{"formula": "Si: the Si(001) surface with 1 Ge, 1 P and 3 H added, structure e02e2a", "xc": "r²SCAN", "E_rel (start = 0) [eV]": -0.60}
{"formula": "HfO2: monoclinic HfO2 with 1 Si added, and 1 Hf and 2 O removed, in charge state +2, structure a23e24", "xc": "PBEsol", "E_rel (start = 0) [eV]": -0.17}